Within transition-state theory on optB88-vdW//r²SCAN+rVV10 (no better than guessing on published processes), the initial uptake of bis(cyclopentadienyl)ruthenium after the inhibitor butylphosphonic acid (100 Pa; a full layer wherever it stays) on bare Ru(0001) versus methylated amorphous SiO2 (a model of SiOCH), with 2.8 Si-CH3 and 1.4 OH per nm² (precursor at 10 Pa) (remark: r2SCAN+rVV10 missed its lab check on sticking probabilities; first steps on ideal surfaces, not a film's selectivity; one patch of a glass that a learned potential made; the slab may have a lower form; this approach missed its lab check on selectivity; uptake on Ru(0001) is rough) is found to have a base-10 logarithm of the uptake rate on Ru(0001) relative to SiOCH at 150 °C of -38.0 and a base-10 logarithm of the uptake rate on Ru(0001) relative to SiOCH at 250 °C of -30.8.